Task: estimate the r2SCAN result for a neutral vacancy on the O sublattice in melilite-type Dy₂Be₂GeO₇ (remark: 4f moments left out).
Answer: change in net magnetic moment per vacancy 0.00 μB

Q: What does r2SCAN give for a neutral vacancy on the O sublattice in RbCuO [I4/mmm]?
A: The change in net magnetic moment per vacancy is 0.00 μB.

Q: What does r2SCAN+rVV10 give for a neutral vacancy on the Se sublattice in KSb₂Se₄ [P1̄]?
A: The change in net magnetic moment per vacancy is 0.00 μB.

Task: estimate the r2SCAN result for a neutral vacancy on the O sublattice in HfTi₂O [Cmmm].
Answer: change in net magnetic moment per vacancy 0.00 μB

Task: estimate the r2SCAN result for a neutral vacancy on the O sublattice in BaSrTi₂O₆ [I4mm].
Answer: change in net magnetic moment per vacancy 0.00 μB

Task: estimate the r2SCAN result for a neutral vacancy on the Fe sublattice in Ta₃MnFe₈ [R3m].
Answer: change in net magnetic moment per vacancy -3.97 μB

Q: What does r2SCAN+rVV10 give for a neutral vacancy on the Te sublattice in Ag₃GeTe₄ [I4̄2m]?
A: The change in net magnetic moment per vacancy is 0.00 μB.

Q: What does r2SCAN give for a neutral vacancy on the Cu sublattice in CuHg₂InS₄ [I4̄]?
A: The change in net magnetic moment per vacancy is 0.00 μB.

Task: estimate the r2SCAN result for a neutral vacancy on the N sublattice in Ca₂BN [Cmcm].
Answer: change in net magnetic moment per vacancy 0.00 μB

Task: estimate the r2SCAN result for a neutral vacancy on the Ag sublattice in kravtsovite (PdAg₂S).
Answer: change in net magnetic moment per vacancy 0.00 μB

Q: What does r2SCAN give for a neutral vacancy on the O sublattice in Sr₃Ir₂O₇ [P2/c]?
A: The change in net magnetic moment per vacancy is 0.00 μB.

Q: What does r2SCAN+U give for a neutral vacancy on the O sublattice in MgCoP₂O₇ [C2]?
A: The change in net magnetic moment per vacancy is 0.00 μB.